Computed values

A (110)-oriented slab of Ta3Cr (thickness of about 9 Å, with substitution of the outermost Cr by W) was studied in DFT (PBEsol), where its near-Fermi-level density of states (DOS, window half-width ≈ 0.2 eV) equals 0.968 states/eV per atom.